When In₁₂Ga₆Bi (P1̄, No. 2) is calculated with r²SCAN, the principal component of the electric field gradient at the bismuth site is 33.7 ×10²¹ V/m², the asymmetry parameter of the electric field gradient at Bi is 0.40, the Bi quadrupolar coupling magnitude is 344 MHz and the position of the highest-frequency peak in the bismuth NQR spectrum is 56.5 MHz.
When Tl2Sc2HfTe6 (C2/m) is calculated with r2SCAN+rVV10, the principal component of the electric field gradient at the thallium site is -5.41 ×10²¹ V/m², the asymmetry parameter of the electric field gradient at Tl is 0.06, the principal component of the electric field gradient at the scandium site is -0.82 ×10²¹ V/m², the asymmetry parameter of the electric field gradient at Sc is 0.19, the Sc quadrupolar coupling magnitude is 4.38 MHz and the position of the highest-frequency peak in the scandium NQR spectrum is 0.935 MHz.
We ran r²SCAN on Ca₂Y₃Pt₄ (P2₁/c, No. 14) and found that its principal component of the electric field gradient at the calcium site is 0.95 ×10²¹ V/m², its asymmetry parameter of the electric field gradient at Ca is 0.65, its Ca quadrupolar coupling magnitude is 0.939 MHz and its position of the highest-frequency peak in the calcium NQR spectrum is 0.192 MHz.
We ran r²SCAN on Li₂SnSiS₄ (Cm, No. 8) and found that its principal component of the electric field gradient at the silicon site is 1.26 ×10²¹ V/m² and its asymmetry parameter of the electric field gradient at Si is 0.42.
We ran r²SCAN on Ca₂Rh₅ZnP₂ (P4/mbm, No. 127) and found that its principal component of the electric field gradient at the calcium site is 2.14 ×10²¹ V/m², its asymmetry parameter of the electric field gradient at Ca is 0.96, its Ca quadrupolar coupling magnitude is 2.11 MHz, its position of the highest-frequency peak in the calcium NQR spectrum is 0.407 MHz, its principal component of the electric field gradient at the zinc site is 1.72 ×10²¹ V/m² and its asymmetry parameter of the electric field gradient at Zn is 0.00.
We ran r2SCAN+rVV10 on K₂Na₂Sn₃S₈ (C2/c, No. 15) and found that its principal component of the electric field gradient at the potassium site is 1.66 ×10²¹ V/m², its asymmetry parameter of the electric field gradient at K is 0.87, its K quadrupolar coupling magnitude is 2.42 MHz, its position of the highest-frequency peak in the potassium NQR spectrum is 1.35 MHz, its principal component of the electric field gradient at the sodium site is 1.30 ×10²¹ V/m² and its asymmetry parameter of the electric field gradient at Na is 0.17.
We ran r2SCAN+rVV10 on BaHfBi₂ (R3̄m, No. 166) and found that its principal component of the electric field gradient at the barium site is -2.53 ×10²¹ V/m², its asymmetry parameter of the electric field gradient at Ba is 0.00, its Ba quadrupolar coupling magnitude is 14.4 MHz, its position of the highest-frequency peak in the barium NQR spectrum is 7.22 MHz, its principal component of the electric field gradient at the hafnium site is -5.05 ×10²¹ V/m² and its asymmetry parameter of the electric field gradient at Hf is 0.00.
When Zr₅Bi₃N (P6₃/mcm, No. 193) is calculated with r²SCAN, the principal component of the electric field gradient at the bismuth site is -36.1 ×10²¹ V/m², the asymmetry parameter of the electric field gradient at Bi is 0.78, the Bi quadrupolar coupling magnitude is 368 MHz, the position of the highest-frequency peak in the bismuth NQR spectrum is 58.2 MHz, the principal component of the electric field gradient at the nitrogen site is -0.39 ×10²¹ V/m² and the asymmetry parameter of the electric field gradient at N is 0.00.
When SrFeSn3 (I4mm) is calculated with r²SCAN, the principal component of the electric field gradient at the strontium site is 0.78 ×10²¹ V/m², the asymmetry parameter of the electric field gradient at Sr is 0.00, the Sr quadrupolar coupling magnitude is 5.75 MHz, the position of the highest-frequency peak in the strontium NQR spectrum is 0.958 MHz, the principal component of the electric field gradient at the iron site is -0.29 ×10²¹ V/m² and the asymmetry parameter of the electric field gradient at Fe is 0.00.
We ran r²SCAN on Ba₃CaSn₂O₆ (P3̄m1, No. 164) and found that its principal component of the electric field gradient at the calcium site is -1.22 ×10²¹ V/m², its asymmetry parameter of the electric field gradient at Ca is 0.00, its Ca quadrupolar coupling magnitude is 1.21 MHz, its position of the highest-frequency peak in the calcium NQR spectrum is 0.259 MHz, its principal component of the electric field gradient at the tin site is -25.6 ×10²¹ V/m² and its asymmetry parameter of the electric field gradient at Sn is 0.00.
When SrPtAu₂In (Imm2, No. 44) is calculated with r²SCAN, the principal component of the electric field gradient at the strontium site is 5.84 ×10²¹ V/m², the asymmetry parameter of the electric field gradient at Sr is 0.03, the Sr quadrupolar coupling magnitude is 43.1 MHz, the position of the highest-frequency peak in the strontium NQR spectrum is 7.18 MHz, the principal component of the electric field gradient at the indium site is 4.25 ×10²¹ V/m² and the asymmetry parameter of the electric field gradient at In is 0.14.
We ran r²SCAN on VCo₆Al₅ (Cmmm, No. 65) and found that its principal component of the electric field gradient at the vanadium site is -0.28 ×10²¹ V/m², its asymmetry parameter of the electric field gradient at V is 0.84, its V quadrupolar coupling magnitude is 0.355 MHz and its position of the highest-frequency peak in the vanadium NQR spectrum is 0.070 MHz.
When Ba₃Ag₂P₄ (C2/m, No. 12) is calculated with r2SCAN+rVV10, the principal component of the electric field gradient at the silver site is 16.7 ×10²¹ V/m² and the asymmetry parameter of the electric field gradient at Ag is 0.19.
When Nb2Mo4Al3C3 (C2/c) is calculated with r²SCAN, the principal component of the electric field gradient at the niobium site is 3.76 ×10²¹ V/m², the asymmetry parameter of the electric field gradient at Nb is 0.19, the Nb quadrupolar coupling magnitude is 29.1 MHz and the position of the highest-frequency peak in the niobium NQR spectrum is 4.83 MHz.
When CsCuIBr₆ (P1, No. 1) is calculated with r2SCAN+rVV10, the principal component of the electric field gradient at the cesium site is -5.17 ×10²¹ V/m², the asymmetry parameter of the electric field gradient at Cs is 0.40, the Cs quadrupolar coupling magnitude is 0.429 MHz, the position of the highest-frequency peak in the cesium NQR spectrum is 0.090 MHz, the principal component of the electric field gradient at the copper site is -11.5 ×10²¹ V/m² and the asymmetry parameter of the electric field gradient at Cu is 0.43.
When ScMgRhIn3 (Pmma) is calculated with r²SCAN, the principal component of the electric field gradient at the scandium site is -3.10 ×10²¹ V/m², the asymmetry parameter of the electric field gradient at Sc is 0.65, the Sc quadrupolar coupling magnitude is 16.5 MHz, the position of the highest-frequency peak in the scandium NQR spectrum is 3.37 MHz, the principal component of the electric field gradient at the magnesium site is -3.10 ×10²¹ V/m² and the asymmetry parameter of the electric field gradient at Mg is 0.09.